Computed values

Within PBEsol, LN-type ZnSnO$_{3}$ (uniaxial strain ∥ [0001]: +1.5%) is found to have an E(ε) − E(0) of 1.460 meV/atom and a uniaxial stress σ (positive in tension) of 2.784 GPa.
B8 MgTe (+1.5% biaxial strain parallel to (0001), zero out-of-plane strain) was studied in PBEsol, where its E(ε) − E(0) equals 4.174 meV/atom and its mean in-plane stress (negative in compression) equals 1.675 GPa.
Within r2SCAN+rVV10, CdI2-type HfSe$_{2}$ (-0.75% (0001) biaxial strain) is found to have an E(ε) − E(0) of 1.427 meV/atom and a mean in-plane stress (negative in compression) of -1.155 GPa.
Within PBEsol, HgTl$_{2}$PbCl$_{4}$ (space group C2/m) (-1% (100) biaxial strain) is found to have an E(ε) − E(0) of 0.481 meV/atom and a mean in-plane stress (negative in compression) of -0.261 GPa.
2H-CuAlO2 (space group P63/mmc) (+0.8% biaxial strain in the (10-10) plane) was studied in r²SCAN, where its E(ε) − E(0) equals 1.945 meV/atom and its mean in-plane stress (negative in compression) equals 3.876 GPa.
Rb$_{4}$HCl$_{2}$Br (space group P2/m) (uniaxial strain ∥ [100]: +0.5%) was studied in r²SCAN, where its E(ε) − E(0) equals 0.044 meV/atom and its uniaxial stress σ (positive in tension) equals 0.077 GPa.
Within rVV10, In2Ga2Se3Te (space group Cm) (-1% biaxial strain in the (100) plane) is found to have an E(ε) − E(0) of 1.412 meV/atom and a mean in-plane stress (negative in compression) of -0.769 GPa.
CdZnTe2 (space group Pmc21) (+1.5% shear strain between [100] and [001]) was studied in Stillinger-Weber (force field), where its E(ε) − E(0) equals 0.392 meV/atom and its shear stress τ equals 0.273 GPa.
wurtzite MgSe (-2.4% (10-10) biaxial strain) was studied in SOGGA11, where its E(ε) − E(0) equals 5.192 meV/atom and its mean in-plane stress (negative in compression) equals -1.161 GPa.
MgZnS$_{2}$ (space group R3m) (-4.5% (0001) biaxial strain) was studied in PBEsol, where its E(ε) − E(0) equals 36.38 meV/atom and its mean in-plane stress (negative in compression) equals -6.263 GPa.
Within vdW-DF3-opt2, CaMg$_{2}$Bi$_{2}$ (space group P-3m1) (-0.75% (0001) biaxial strain) is found to have an E(ε) − E(0) of 0.923 meV/atom and a mean in-plane stress (negative in compression) of -0.658 GPa.
Within optB86b-vdW, AgSc$_{2}$AsSe$_{2}$ (space group I-4m2) (uniaxial strain ∥ [100]: +2%) is found to have an E(ε) − E(0) of 0.710 meV/atom and a uniaxial stress σ (positive in tension) of 0.397 GPa.